In2SiO5 (P-1, triclinic) was studied in hybrid DFT (HSE06), where its calculated bandgap equals 4.13 eV. Y7InN7 (P4/mmm) was studied in DFT-PBEsol, where its shear modulus G equals 100 GPa and its E equals 240 GPa.